We ran r²SCAN+SOC on TaPtS5 (space group Cmcm) (remark: The undoped crystal's own electrons and holes change the coefficient by 10 μV/K or more up to 10²⁰ per cm³ at 300 K, up to 10²¹ at 600 K and up to 10²¹ at 900 K, and the second set's often at heavier doping and lower temperature too. Those values hang on the overlap, and on giving electrons and holes the same relaxation time. r2SCAN can close a real gap. HSE06 gives these bands no gap) and found that its intrinsic Saa(600 K) is 0 uV/K and its intrinsic Saa(900 K) is 0 uV/K.
When Zn5Se4S (space group P3m1) is calculated with r²SCAN+SOC, the undoped c-axis Seebeck coefficient at 900 K is -1051 uV/K.
When LaAsTe (space group Pnma) is calculated with HSE06+SOC, the intrinsic Saa(300 K) is 43 uV/K.
When Bi2Te2S (space group P21/m) is calculated with r²SCAN+SOC (remark: The undoped crystal's own electrons and holes change the coefficient by 10 μV/K or more up to 10¹⁹ per cm³ at 300 K, up to 10²⁰ at 600 K and up to 10²¹ at 900 K, and the second set's often at heavier doping and lower temperature too. Those values, of which some even have their sign reversed, hang on the gap, and on giving electrons and holes the same relaxation time. r2SCAN usually makes a gap too narrow. HSE06 gives these bands a gap of 0.18 eV), the intrinsic S at room temperature along the principal axis with the smallest σ is 1 uV/K.
When DyCuW2O8 (space group P-1) is calculated with r²SCAN+SOC (remark: The undoped crystal's own electrons and holes change the coefficient by 10 μV/K or more up to 10¹⁸ per cm³ at 900 K, and the second set's often at heavier doping and lower temperature too. Those values hang on the gap, and on giving electrons and holes the same relaxation time. r2SCAN usually makes a gap too narrow. In the DFT code and without spin-orbit coupling, HSE06 gives these bands a gap of 2.37 eV), the intrinsic S at T = 600 K along the principal axis with the smallest σ is 12 uV/K.
When NbNiTe5 (space group Cmcm) is calculated with HSE06+SOC, the intrinsic Saa(300 K) is 3 uV/K, the intrinsic Saa(600 K) is 5 uV/K and the intrinsic Saa(900 K) is 7 uV/K.
We ran r²SCAN+SOC on Cs2CeCl6 (space group P-3m1) (remark: The undoped crystal's own electrons and holes change the coefficient by 10 μV/K or more up to 10¹⁹ per cm³ at 900 K, and the second set's often at heavier doping and lower temperature too. Those values, of which some even have their sign reversed, hang on the gap, and on giving electrons and holes the same relaxation time. r2SCAN usually makes a gap too narrow. HSE06 gives these bands a gap of 3.09 eV; The electrons are so heavy that they may hop rather than move in bands, which the calculation assumes) and found that its undoped Seebeck coefficient at 900 K is 1101 uV/K.
We ran HSE06+SOC on Zn5Te4Se (space group P3m1) and found that its undoped c-axis Seebeck coefficient at 600 K is -1003 uV/K and its undoped c-axis Seebeck coefficient at 900 K is -520 uV/K.
We ran HSE06+SOC on 2H-WSe2 and found that its intrinsic Saa(600 K) is -26 uV/K and its undoped c-axis Seebeck coefficient at 600 K is -587 uV/K.
When AgCuIn2Se4 (space group I-4) is calculated with HSE06+SOC, the undoped Seebeck coefficient at 600 K is -493 uV/K and the undoped Seebeck coefficient at 900 K is -320 uV/K.
We ran r²SCAN+SOC on SrYCuTe2S (space group Cmcm) (remark: The undoped crystal's own electrons and holes change the coefficient by 10 μV/K or more up to 10¹⁸ per cm³ at 900 K, and the second set's often at heavier doping and lower temperature too. Those values hang on the gap, and on giving electrons and holes the same relaxation time. r2SCAN usually makes a gap too narrow. HSE06 gives these bands a gap of 1.04 eV) and found that its undoped c-axis Seebeck coefficient at room temperature is -389 uV/K.
We ran HSE06+SOC on SrCd2P2 (space group P-3m1) and found that its undoped Seebeck coefficient at 900 K is -395 uV/K.
When Cu2SnO3 (space group Imm2) is calculated with HSE06+SOC, the undoped c-axis Seebeck coefficient at room temperature is -35 uV/K, the undoped c-axis Seebeck coefficient at 600 K is -49 uV/K and the undoped c-axis Seebeck coefficient at 900 K is -59 uV/K.
When HfP2 (space group Pnma) is calculated with HSE06+SOC, the undoped c-axis Seebeck coefficient at room temperature is -2 uV/K, the undoped c-axis Seebeck coefficient at 600 K is -1 uV/K and the undoped c-axis Seebeck coefficient at 900 K is 0 uV/K.
We ran r²SCAN+SOC on BaLaAuSe2S (space group Cmcm) and found that its thermoelectric power of the undoped crystal parallel to the b axis at 900 K is 19 uV/K.
When Ga3PTe3 (space group Cm) is calculated with HSE06+SOC, the intrinsic thermopower along the most conductive direction at room temperature is -5 uV/K.
We ran r²SCAN+SOC on La3CuSiS7 (space group P63) and found that its intrinsic Saa(900 K) is -798 uV/K and its undoped c-axis Seebeck coefficient at 900 K is -1094 uV/K.
We ran r²SCAN+SOC on Bi2Sn3Te2S4 (space group R-3m) (remark: The undoped crystal's own electrons and holes change the coefficient by 10 μV/K or more up to 10¹⁹ per cm³ at 300 K, up to 10²⁰ at 600 K and up to 10²⁰ at 900 K, and the second set's often at heavier doping and lower temperature too. Those values hang on the gap, and on giving electrons and holes the same relaxation time. r2SCAN usually makes a gap too narrow. HSE06 gives these bands a gap of 0.12 eV) and found that its intrinsic Saa(300 K) is -8 uV/K, its intrinsic Saa(600 K) is 0 uV/K, its intrinsic Saa(900 K) is 3 uV/K, its undoped c-axis Seebeck coefficient at room temperature is 220 uV/K, its undoped c-axis Seebeck coefficient at 600 K is 224 uV/K and its undoped c-axis Seebeck coefficient at 900 K is 150 uV/K.
We ran r²SCAN+SOC on BiCuOTe (space group P4/nmm) (remark: The undoped crystal's own electrons and holes change the coefficient by 10 μV/K or more up to 10²⁰ per cm³ at 300 K, up to 10²⁰ at 600 K and up to 10²¹ at 900 K, and the second set's often at heavier doping and lower temperature too. Those values, of which some even have their sign reversed, hang on the overlap, and on giving electrons and holes the same relaxation time. r2SCAN can close a real gap. HSE06 gives these bands a gap of 0.20 eV) and found that its intrinsic Saa(900 K) is 0 uV/K.
We ran r²SCAN+SOC on BiSb3Te6 (space group Cm) (remark: The undoped crystal's own electrons and holes change the coefficient by 10 μV/K or more up to 10¹⁸ per cm³ at 300 K, up to 10¹⁹ at 600 K and up to 10²⁰ at 900 K, and the second set's often at heavier doping and lower temperature too. Those values hang on the gap, and on giving electrons and holes the same relaxation time. r2SCAN usually makes a gap too narrow. HSE06 gives these bands a gap of 0.12 eV) and found that its undoped Seebeck coefficient along the second-best conducting direction at 900 K is 13 uV/K.
We ran r²SCAN+SOC on LiP (space group P21/c) (remark: The undoped crystal's own electrons and holes change the coefficient by 10 μV/K or more up to 10¹⁸ per cm³ at 900 K, and the second set's often at heavier doping and lower temperature too. Those values hang on the gap, and on giving electrons and holes the same relaxation time. r2SCAN usually makes a gap too narrow. HSE06 gives these bands a gap of 1.49 eV) and found that its undoped Seebeck coefficient at 900 K is 81 uV/K.
When AuAsTeO6 (space group P-31c) is calculated with r²SCAN+SOC (remark: The undoped crystal's own electrons and holes change the coefficient by 10 μV/K or more up to 10²¹ per cm³ at 300 K, up to 10²¹ at 600 K and up to 10²¹ at 900 K, and the second set's often at heavier doping and lower temperature too. Those values, of which some even have their sign reversed, hang on the overlap, and on giving electrons and holes the same relaxation time. r2SCAN can close a real gap), the undoped Seebeck coefficient at 600 K is 10 uV/K and the undoped Seebeck coefficient at 900 K is -3 uV/K.
We ran HSE06+SOC on Sr2CaPN (space group P4/mmm) and found that its intrinsic Saa(600 K) is -304 uV/K, its intrinsic Saa(900 K) is -189 uV/K, its undoped c-axis Seebeck coefficient at 600 K is -48 uV/K and its undoped c-axis Seebeck coefficient at 900 K is -29 uV/K.
When C6H4Cu2N4S2 (space group P21/c) is calculated with HSE06+SOC, the intrinsic thermopower along the most conductive direction at 900 K is 638 uV/K and the undoped Seebeck coefficient along the second-best conducting direction at 900 K is 1208 uV/K.
We ran HSE06+SOC on NaCuZrS3 (space group Cmcm) and found that its undoped Seebeck coefficient at 600 K is 79 uV/K.
We ran HSE06+SOC on Cd2OS (space group I-42d) and found that its undoped Seebeck coefficient at 900 K is -616 uV/K.
When Sr3Rh8B6 (space group Fmmm) is calculated with r²SCAN+SOC (remark: The undoped crystal's own electrons and holes change the coefficient by 10 μV/K or more up to 10²¹ per cm³ at 300 K, up to 10²¹ at 600 K and up to 10²¹ at 900 K, and the second set's often at heavier doping and lower temperature too. Those values, of which some even have their sign reversed, hang on the overlap, and on giving electrons and holes the same relaxation time. r2SCAN can close a real gap), the intrinsic Saa(300 K) is 0 uV/K and the thermoelectric power of the undoped crystal parallel to the b axis at room temperature is 4 uV/K.
When AgBi2Se3Cl (space group P21/m) is calculated with HSE06+SOC, the undoped Seebeck coefficient at 600 K is 5 uV/K.
We ran r²SCAN+SOC on CuInZrS3 (space group Cmcm) (remark: The undoped crystal's own electrons and holes change the coefficient by 10 μV/K or more up to 10¹⁸ per cm³ at 600 K and up to 10¹⁹ at 900 K, and the second set's often at heavier doping and lower temperature too. Those values hang on the gap, and on giving electrons and holes the same relaxation time. r2SCAN usually makes a gap too narrow. HSE06 gives these bands a gap of 1.14 eV) and found that its undoped c-axis Seebeck coefficient at room temperature is 803 uV/K.
We ran r²SCAN+SOC on PdB2O4 (space group I-42d) (remark: The undoped crystal's own electrons and holes change the coefficient by 10 μV/K or more up to 10¹⁹ per cm³ at 900 K, and the second set's often at heavier doping and lower temperature too. Those values hang on the gap, and on giving electrons and holes the same relaxation time. r2SCAN usually makes a gap too narrow. HSE06 gives these bands a gap of 2.92 eV; The holes are so heavy that they may hop rather than move in bands, which the calculation assumes) and found that its undoped c-axis Seebeck coefficient at 900 K is -28 uV/K.
When TeSe3O (space group P1) is calculated with r²SCAN+SOC (remark: The undoped crystal's own electrons and holes change the coefficient by 10 μV/K or more up to 10¹⁸ per cm³ at 900 K, and the second set's often at heavier doping and lower temperature too. Those values hang on the gap, and on giving electrons and holes the same relaxation time. r2SCAN usually makes a gap too narrow. HSE06 gives these bands a gap of 1.70 eV), the intrinsic S at T = 600 K along the principal axis with the smallest σ is 17 uV/K and the intrinsic S at T = 900 K along the principal axis with the smallest σ is 17 uV/K.
When Ruddlesden–Popper Nd2Ti2O5S2 is calculated with hybrid DFT (HSE06), the undoped Seebeck coefficient at 900 K is 47 uV/K.